With DFT (r2SCAN), we obtain for Y5ZrN6 in C2/m an interband ε2 (0.5 eV) of 6.8, an interband ε2 (0.75 eV) of 1.5, an interband ε2 (1 eV) of 0.63, an interband ε2 (1.25 eV) of 0.32, an interband ε2 (1.5 eV) of 0.19 and an interband ε2 (2 eV) of 0.08. Calculations on Ca2MnSe3 in Cmcm with r2SCAN+rVV10 yield an electron effective mass of 0.65 electron masses. Calculations on Rb2NaTlAs2 in Ibam with r2SCAN+rVV10 yield an energy above hull of 0.0 meV/atom, a cohesive energy of 2.39 eV/atom, a density of 4.84 g/cm³ and a formation energy with spin-orbit coupling of -0.511 eV/atom. Calculations on Ag2HgGeTe2Se2 in C2 with GW (G0W0 from HSE06) yield a computed least direct gap of 0.72 eV, a quasiparticle weight at valence top of 0.74, a quasiparticle weight at conduction bottom of 0.75, a computed band gap with spin-orbit coupling of 0.63 eV and a computed least direct gap with spin-orbit coupling of 0.63 eV.